Q: What does rev-vdW-DF2 give for an antiparallel bilayer of GaSe-type InS on ZrSe2 in AbC CbbC stacking (bottom-up stacking notation, uppercase anions, strained into a commensurate 1×1 cell) (remark: not checked against measurements; sensitive to the choice of valence shells)?
A: The energy relative to AbC AccA stacking is 79.25 meV per unit cell and the interlayer distance between facing atomic planes is 3.603 Å.

Q: What does HSE06-D3(BJ) on r2SCAN+rVV10 geometries give for a bilayer of GaSe-type Ga2SSe (S-Ga-Ga-Se from the bottom) on SnS2 in AbC BaaB stacking (sites lettered from the bottom, anions in capitals, strained to a common lattice) (remark: not checked against measurements; sensitive to the layer spacing, which this method didn't relax)?
A: The energy relative to AbC AccA stacking is 1.39 meV per unit cell.

Task: estimate the rev-vdW-DF2 result for an antiparallel bilayer of GaSe-type AlS on HfS2 in AbC CbbC stacking (bottom-up stacking notation, uppercase anions, strained into a commensurate 1×1 cell) (remark: not checked against measurements).
Answer: energy relative to AbC AccA stacking 65.84 meV per unit cell, interlayer distance between facing atomic planes 3.591 Å and change in electrostatic potential from the bottom vacuum to the top vacuum 151.7 mV